Calculated properties

1. monoclinic Ba2PaScAs4 in P2/m: r²SCAN shifted to the HSE06 gap + spin-orbit coupling calculated absorption threshold measured from the band-gap energy 0.24 eV, direct absorption edge (α = 10 μm⁻¹) 1.32 eV, absorption coefficient at 589 nm from direct transitions 33 per μm, ideal solar cell efficiency for a 0.5 μm thick absorber with direct absorption only 8.3 %
2. PdTeSe2 in P2/c: r2SCAN meta-GGA real part of the relative permittivity at 633 nm -9.7, imaginary dielectric function ε2(633 nm) 17
3. hexagonal LaRh6Ge4 in P-6m2: r2SCAN meta-GGA DOS at the Fermi level 0.34 per eV per atom
4. tetragonal NbPd3Al2 in P4/mmm: r2SCAN meta-GGA R(450 nm) 44 %, R(550 nm) 45 %, R(633 nm) 60 %, R(650 nm) 61 %
5. orthorhombic La2Ir2Au in Immm, 193Ir Mössbauer spectroscopy: r2SCAN meta-GGA Ir Mössbauer isomer shift with respect to iridium metal 1.50 mm/s
6. tetragonal HfTiZnAl in P4mm: r2SCAN meta-GGA dNN(Ti–Zn) 2.79 angstrom, dNN(Ti–Al) 2.85 angstrom, dNN(Hf–Zn) 2.90 angstrom
7. Sr3Rh2Zn4 in C2/m: r2SCAN meta-GGA abs. cross section per particle volume (small sphere in water, 400–700 nm) 21 μm²/μm³, abs. cross section per particle volume (small sphere in water, 700–1350 nm) 7.7 μm²/μm³
8. orthorhombic Ni5RhCu2 in Immm: r2SCAN meta-GGA (remark: metallic, and in good metals electrons carry most of the heat) Pugh's ductility index (B/G) 2.32, longitudinal sound velocity 5.80 km/s, shear wave velocity 3.04 km/s, average elastic wave velocity vm 3.40 km/s, Debye temperature 451 K, minimum lattice thermal conductivity 1.3 W/(m K)
9. Rb2Hg3Br8 in C2/m: r²SCAN + spin-orbit coupling r²SCAN energy gap with spin-orbit interaction 2.75 eV
10. tetragonal Ti4CrSb2 in I4/mcm: r2SCAN meta-GGA 3d-projected electron count per Ti site in the occupied bands 2.9, barycentre of the filled part of the Ti 3d band referenced to the Fermi energy -1.50 eV, 3d-projected electron count per Cr site in the occupied bands 5.2, barycentre of the filled part of the Cr 3d band referenced to the Fermi energy -1.76 eV, 5s-projected electron count per Sb site in the occupied bands 1.6, barycentre of the filled part of the Sb 5s band referenced to the Fermi energy -9.63 eV
11. monoclinic Sc2(SeO3)2(SeO4) in P2_1/c: r2SCAN meta-GGA shear modulus 30.7 GPa, tensile modulus 76.9 GPa, transverse contraction ratio 0.25, density ρ 3.66 g/cm3, bulk modulus under hydrostatic loading 49.1 GPa, universal elastic anisotropy index 0.92
12. BaZnF6 in R-3m: r2SCAN meta-GGA energy above hull (E_hull) 75 meV per atom, cohesive energy (E_coh) 3.61 eV atom⁻¹, density ρ 4.68 g/cm3